Computed values

Within DFT-r2SCAN, RbLiSiF6 (space group P312, trigonal) is found to have an electronic band gap at the r2SCAN level without SOC of 8.00 eV.

Within DFT-r2SCAN, TlInSnBr6 (space group P312, trigonal) is found to have an electronic band gap at the r2SCAN level without SOC of 2.03 eV.